Simulation summary

| compound | case | method | remark | result |
|---|---|---|---|---|
| HF-induced Si–H bond breaking in the silicon model cluster Si(SiH<sub>3</sub>)(OH)<sub>2</sub>–H in water | 3 additional explicit water molecules, 1 M etchant, associative mechanism | DLPNO-CCSD(T)/CBS//B3LYP-D4 plus ωB97M-V/SMD solvation | this method missed its lab check | Gibbs energy of activation at 25 °C taken as the largest increase from the reactants or any preceding minimum 71.7 kJ mol⁻¹; log10 of the pseudo-first-order Eyring rate constant per bond in s⁻¹ at 25 °C and 1 mol/L etchant 0.2 |
| the aqueous cleavage of the B-O bond of B(OH)F-OSi(OH)3 (a cluster model of borosilicate glass) by HF2⁻ | 3 further explicit waters, etchant at 1 mol/L, associative path | LC-ωPBE-D3(BJ)/SMD//B3LYP-D4 | this method missed its lab check | Gibbs energy of activation at 25 °C taken as the largest increase from the reactants or any preceding minimum 64.2 kJ mol⁻¹; log10 of the pseudo-first-order Eyring rate constant per bond in s⁻¹ at 25 °C and 1 mol/L etchant 1.6 |
| the aqueous cleavage of the Al-N bond of [Al(OH)3-NH2]⁻ (a cluster model of AlN in an alkali) by F⁻ | 3 further explicit waters, etchant at 1 mol/L, a path on which the metal first binds the new group | DLPNO-CCSD(T)/CBS//B3LYP-D4 plus ωB97M-V/SMD solvation | this method missed its lab check; continuum solvation is poor at so high a charge; the metal has fewer neighbors than in many solids, so may react far more easily than its film; the metal may hold too few waters; ωB97M-V's barriers on metals are below measured ones | Gibbs energy of activation at 25 °C taken as the largest increase from the reactants or any preceding minimum 44.8 kJ mol⁻¹; log10 of the pseudo-first-order Eyring rate constant per bond in s⁻¹ at 25 °C and 1 mol/L etchant 4.9 |
| cleavage of the Ta–O bond by H<sub>3</sub>PO<sub>4</sub> in water for the TaO(OH)<sub>2</sub>-OTaO(OH)<sub>2</sub> cluster model of Ta<sub>2</sub>O<sub>5</sub> | 3 extra explicit H2O, [etchant] = 1 M, incoming ligand coordinates to the metal first | ωB97M-V/C-PCM//B3LYP-D4 | this method missed its lab check; the metal has fewer neighbors than in many solids, so may react far more easily than its film; the metal may hold too few waters; ωB97M-V's barriers on metals are below measured ones; forms with a further bridge, which can be much lower, were left out | largest free energy barrier at 25 °C measured from the reactants or any preceding on- or off-pathway minimum 79.2 kJ mol⁻¹; log10 of the pseudo-first-order Eyring rate constant per bond in s⁻¹ at 25 °C and 1 mol/L etchant -1.1 |
| the aqueous cleavage of the Si-H bond of Si(OSiH3)3-H (a cluster model of silicon's native oxide) by water (helped by NH3) | 3 further explicit waters, etchant at 1 mol/L, associative path | r2SCAN-D4/SMD//B3LYP-D4 | this method missed its lab check | Gibbs energy of activation at 25 °C taken as the largest increase from the reactants or any preceding minimum 59.1 kJ mol⁻¹; log10 of the pseudo-first-order Eyring rate constant per bond in s⁻¹ at 25 °C and 1 mol/L etchant 2.4 |
| H<sub>2</sub>PO<sub>4</sub>⁻-induced splitting of Si(OSiH<sub>3</sub>)F<sub>2</sub>-OSiH<sub>3</sub> (SiO<sub>2</sub> model cluster) at its Si–O bond under aqueous conditions | 3 additional explicit water molecules, 1 M etchant, associative mechanism, second alternative to the lowest pathway found | LC-ωPBE-D3(BJ)/SMD//B3LYP-D4 | this method missed its lab check | Gibbs energy of activation at 25 °C taken as the largest increase from the reactants or any preceding minimum 44.9 kJ mol⁻¹ |
| the aqueous cleavage of the Ti-N bond of Ti(OH)3-NHTi(OH)3 (a cluster model of the oxidised surface of a nitride of Ti) by H2SO4 | 3 further explicit waters, etchant at 1 mol/L, its parts already together, a path on which the metal first binds the new group | ωB97M-V/C-PCM//B3LYP-D4 | this method missed its lab check; rough, as its top isn't a saddle; the metal has fewer neighbors than in many solids, so may react far more easily than its film; the metal may hold too few waters; ωB97M-V's barriers on metals are below measured ones; forms with a further bridge, which can be much lower, were left out | Gibbs energy of activation at 25 °C taken as the largest increase from the reactants or any preceding minimum 47.2 kJ mol⁻¹; log10 of the pseudo-first-order Eyring rate constant per bond in s⁻¹ at 25 °C and 1 mol/L preassociated etchant 4.5 |
| the aqueous cleavage of the Si-Br bond of SiH2(SiH3)-Br (a cluster model of silicon after a halogen's etch) by water (helped by HF) | 3 further explicit waters, etchant at 1 mol/L, associative path | ωB97M-V/C-PCM//B3LYP-D4 | this method missed its lab check; rough, as its top isn't a saddle | largest free energy barrier at 25 °C measured from the reactants or any preceding on- or off-pathway minimum 41.7 kJ mol⁻¹; log10 of the pseudo-first-order Eyring rate constant per bond in s⁻¹ at 25 °C and 1 mol/L etchant 5.5 |
| Si-F scission by OH⁻ (aq., SiH<sub>2</sub>(SiH<sub>3</sub>)-F cluster for post-halogen-etch Si) | 3 additional explicit water molecules, 1 M etchant, associative mechanism | LC-ωPBE-D3(BJ)/SMD//B3LYP-D4 | this method missed its lab check; rough, as its top isn't a saddle | Gibbs energy of activation at 25 °C taken as the largest increase from the reactants or any preceding minimum 36.7 kJ mol⁻¹; log10 of the pseudo-first-order Eyring rate constant per bond in s⁻¹ at 25 °C and 1 mol/L etchant 6.4 |
| Si–N bond rupture upon H<sub>3</sub>PO<sub>4</sub> attack on the silicon nitride model compound Si(NH<sub>2</sub>)<sub>2</sub>(OH)-NHSiH<sub>3</sub> in aqueous media | 3 additional explicit water molecules, 1 M etchant, associative mechanism | LC-ωPBE-D3(BJ)/SMD//B3LYP-D4 | this method missed its lab check; probably overstates the barrier, as another protonated group would leave first; ωB97M-V's Si-N barriers are far below those from measured etch rates | largest free energy barrier at 25 °C measured from the reactants or any preceding on- or off-pathway minimum 52.3 kJ mol⁻¹; log10 of the pseudo-first-order Eyring rate constant per bond in s⁻¹ at 25 °C and 1 mol/L etchant 3.6 |
| bond-cleaving attack of HF, accompanied by AcOH, on the Si–N bond of the Si3N4 cluster model Si(OH)<sub>3</sub>-NHSiH<sub>3</sub> in water | associative mechanism, 3 additional explicit waters, preformed etchant complex at 1 mol/L | ωB97M-V/C-PCM//B3LYP-D4 | this method missed its lab check; ωB97M-V's Si-N barriers are far below those from measured etch rates | Gibbs energy of activation at 25 °C taken as the largest increase from the reactants or any preceding minimum 37.7 kJ mol⁻¹; log10 of the pseudo-first-order Eyring rate constant per bond in s⁻¹ at 25 °C and 1 mol/L preassociated etchant 6.2 |
| the aqueous cleavage of the Si-Br bond of Si(SiH3)3-Br (a cluster model of silicon after a halogen's etch) by water (helped by NH3) | 3 further explicit waters, etchant at 1 mol/L, direct path with no adduct | ωB97M-V/C-PCM//B3LYP-D4 | this method missed its lab check; rough, as its top isn't a saddle | Gibbs energy of activation at 25 °C taken as the largest increase from the reactants or any preceding minimum 32.5 kJ mol⁻¹; log10 of the pseudo-first-order Eyring rate constant per bond in s⁻¹ at 25 °C and 1 mol/L etchant 7.1 |